Computed values

Within r²SCAN, La3Mg7Ir4 (C2/m, No. 12) is found to have a calculated band gap of 0.00 eV. Within HSE, TlP (F-43m, No. 216) is found to have a calculated band gap of 0.00 eV. Experimentally, V5O9 (P-1) has a band gap of 0.2 eV. Within r2SCANh, Magnéli phase V5O9 is found to have a calculated band gap of 0.86 eV. Sr2La2Cr3SbO12 (C2/m, No. 12) was studied in HSE, where its calculated band gap equals 3.72 eV. Ba4Ir3C5 (C2/m, No. 12) was studied in r²SCAN, where its calculated band gap equals 0.00 eV. Within HSE, Sr5Bi2O2 (C2/m, No. 12) is found to have a calculated band gap of 1.21 eV. Ba(SCN)Cl (P21/m) was studied in r2SCANh, where its calculated band gap equals 5.22 eV. Ca2TaMoO6 (P21/c, No. 14) was studied in HSE, where its calculated band gap equals 2.17 eV.